## wurtzite AlN doped with 33.3% Y on the cation sites, (0001) film at +1% biaxial strain, one quasi-random Al32Y16N48 cell, uniform polarization reversal through the layered hexagonal structure
r²SCAN+rVV10 results
c-axis spontaneous polarization, half the polarization change on switching: 99.9 μC/cm²
mean anion displacement relative to the cations: 1.043 Å
path-averaged Z* per anion: -3.02 e

## Si(OH)F2-CH3 + H2SO5 reaction in water (Si–C bond oxidation, low-k OSG cluster model), 3 further explicit waters, etchant at 1 mol/L, its parts already together, multistep oxidation
B3LYP-D4/C-PCM results
remark: this method missed its lab check; B3LYP-D4 and ωB97M-V disagree, so the saddle may be misplaced
Gibbs energy change at 25 °C on going from the structure at the foot of the ωB97M-V barrier to the one at its top: 116.1 kJ/mol

## N-substituted m-phase Hf0.5Zr0.5O2 (P21/c) with an anion-site N fraction of 3.12% and a compensating O-vacancy fraction of 1.56%, clamped to the polar phase's (001) plane at -2% biaxial strain, in its own lowest orientation, one quasi-random Hf16Zr16O61N2 cell
r²SCAN+rVV10 results
remark: not checked against measurements
computed band gap (counting any defect levels): 3.92 eV

## CH2CH2OH on Rh(111) + 2.5 Me-amd/nm² precoverage, 1.57 nm² cell, Me-amd: N,N'-dimethylacetamidinate
optB88-vdW//rev-vdW-DF2 results
remark: the same calculation in rev-vdW-DF2 missed its lab check on clean surfaces; the clean surface's cell may differ in width
coverage-induced change in adsorption energy from the clean surface (positive if weaker): 0.09 eV

## La2Si2O7 with an amorphous structure, reaction Si-O + NH3 → Si-NH2 + H-O of one molecule with one Si-O bond, at one 1.71 Å bond picked as typical, with the attacked Si bonded to 4 O, and the leaving O to 2 Si and 1 La at angles of 88° and 127° to the bond, at the transition state
r²SCAN+rVV10 results
remark: a learned potential made the glass; other bonds change too; the highest of 2 saddles; a higher saddle may lie on the way
Bader charge on Si at the site of attack: 3.16 e
Bader charge of the leaving oxygen: -1.42 e
Bader charge on the N atom of the molecule: -1.63 e
net atomic charge of the transferred H from Bader analysis: 0.60 e

## θ-Al2O3, Si–Mg defect pair (SiAl–MgAl), in its lowest form at each charge
r²SCAN results
remark: the pair may not be bound; one charge would lose its carrier to a band; not checked against measurements
transition level ε(0/2−) measured from the VBM: 5.70 eV
linear pressure coefficient of ε(0/-2) − E_VBM: 23 meV/GPa
d(EC − ET)/dp, 0/-2 level: 22 meV/GPa

## orthorhombic Hf0.5Zr0.5O2(100) film on an amorphous SiO2 substrate, Hf atom (bonded to 6 O at 1.95 to 2.32 Å; 2.7 Å from the defect's centre; 1.3 Å into the orthorhombic Hf0.5Zr0.5O2 from the interface) at an O vacancy (charge +2; 3.0 Å into the orthorhombic Hf0.5Zr0.5O2 from the interface) in a stack
r²SCAN ΔSCF on HSE06 geometries results
remark: atoms' shifts narrowly missed their lab check; one small model of the interface; the alloy is an ordered stand-in; the frozen core made Hf's shifts 21% too large in test molecules
Hf 4f core-level shift relative to the same atom in the defect-free structure: 0.28 eV

## 3C-SiC (F-43m, cubic), Mo incorporated on the Si sublattice (MoSi), net spin 1 μB at charge +1 and 2 μB at charge 0
HSE results
remark: such energies were too low in their lab check
vertical emission energy for radiative capture of an electron by the defect in charge state +1: 0.64 eV
vertical electron photoionization energy of the defect in charge state 0: 1.29 eV
vertical emission energy for recombination of a valence band hole with the defect in charge state 0: 0.94 eV
vertical optical ionization energy, hole to the valence band, initial charge state +1: 1.59 eV

## monoclinic (P21/c) Hf0.25Zr0.75O2 with Sc on 6.25% of the cation sites and compensating vacancies on 1.56% of the O sites, stress-free, one quasi-random Zr23Hf7Sc2O63 cell
HSE06 on r²SCAN+rVV10 geometries results
remark: not checked against measurements
computed band gap (counting any defect levels): 5.08 eV

## pristine monoclinic HfO2(-111), surface Hf atom (bonded to 6 O, and to Si of the adsorbate; 1.1 Å below the adsorbate-free surface's top heavy atom) beside the adsorbed product of the step SiCl3* → SiCl2* + Cl* (earlier: Si2Cl6 dissociates at its bond to SiCl3; SiCl3 = trichlorosilyl), coverage 0.76 per nm²
r²SCAN ΔSCF on r²SCAN+rVV10 geometries results
remark: its lab check passed, but had no case like this; the product may have lower forms; less sure for a transition metal in a compound
Hf 4f7/2 BE shift from the substrate signal: -0.01 eV
initial-state component of the Hf 4f7/2 binding energy shift with respect to the substrate line: 0.10 eV
final-state contribution to the Hf 4f7/2 core-level shift relative to the substrate peak: -0.11 eV

## HfO2:(Ba,W) in the polar Pca2₁ phase, on 3.12% and 3.12% of cation sites respectively, stress-free, one quasi-random Hf30BaWO64 cell
HSE results
remark: not checked against measurements
BH: 176 GPa
shear modulus (Voigt–Reuss–Hill average): 102 GPa

## rhombohedral AlLaO3, vacancy–N defect pair (VLa–NO), in its lowest form at each charge
DD-r²SCAN results
remark: rough, as the host's stress is far from linear; the supercell may bias an open shell's anisotropy; not checked against measurements
gradient of formation energy against tensile biaxial strain, (001) plane, charge -3, p-type limit (EF at VBM): -1 meV/%
lowest slope of formation energy vs. tensile strain among defect orientations, uniaxial stress along [100], charge -3, Fermi level at the valence band maximum: -41 meV/%
upper limit over orientations of the formation energy vs. tensile strain slope, uniaxial stress along [100], charge -3, Fermi energy at the valence band edge: 20 meV/%

## SiO2/GaN structure with polar interfaces, O atom (bonded to 1 Si at 1.59 Å and 1 Ga at 1.81 Å with an angle of 125°; 4.3 Å from the defect's centre; 1.0 Å into the amorphous SiO2 from the interface at the Ga face (0001) of GaN) at an N vacancy with added O (charge -1; 1.4 Å into the GaN from the interface at the Ga face (0001) of GaN) in a stack
r²SCAN ΔSCF on HSE06 geometries results
remark: atoms' shifts narrowly missed their lab check; one small model of the interface
O 1s core-level shift relative to the same atom in the defect-free structure: -1.38 eV

## one additional F atom incorporated in an amorphous W2N matrix, in one cell, at the most stable site, with nearby atoms W 2.14, W 2.19, W 2.46, W 2.70 Å away
r²SCAN results
remark: a most stable site has a host atom moved to another place, and a lower one may have been missed; a learned potential made the glass
lowest of the three F vibrational frequencies with host atoms fixed: 104 cm⁻¹
middle of the three F normal-mode frequencies in a rigid host: 302 cm⁻¹
highest of the three F vibrational frequencies with host atoms fixed: 398 cm⁻¹

## quartz (SiO2) (P3221, trigonal), Mg–Ge defect pair (MgSi–GeSi), in its lowest form at each charge
HSE results
remark: the supercell may bias an open shell's anisotropy; not checked against measurements
(-1/-2) charge transition level above the VBM at -1.5% hydrostatic volume change: 3.009 eV
(-1/-2) charge transition level above the VBM at +1.5% hydrostatic volume change: 2.999 eV
(-1/-2) charge transition level above the VBM at -2% biaxial strain in the (001) plane: 3.005 eV
(-1/-2) charge transition level above the VBM at +2% biaxial strain in the (001) plane: 2.990 eV
thermodynamic transition level (-1/-2) relative to the valence band maximum, uniaxial stress along [100] giving -1% strain, energetically preferred orientation: 3.012 eV
thermodynamic transition level (-1/-2) relative to the valence band maximum, uniaxial stress along [100] giving +1% strain, energetically preferred orientation: 2.991 eV

## α-AlF3 (11-20), reaction Al(NMe2)2* + F* → Al vacancy + AlF(NMe2)2(g) at a top Al atom (originally bonded to 5 F), 1.39 nm² cell
HSE06-D3(BJ)//r²SCAN+rVV10 results
remark: not checked against measurements; a state may be metastable
desorption energy of the etching product: 4.17 eV